formula; symmetry; system; functional; remark; equilibrium activation energy of diffusion by Ni vacancies, from its most stable site (Ni-rich) [eV]; equilibrium activation energy of diffusion by Ni vacancies, from its most stable site (Al-rich) [eV]
NiAl; Pm-3m; Mo solute, chemical potentials bounded by the elemental phases or spontaneous vacancy formation, competing compounds not considered; RPBE on r2SCAN geometries; "the same calculation in r2SCAN missed its lab check; this route is in doubt"; 4.22; 2.32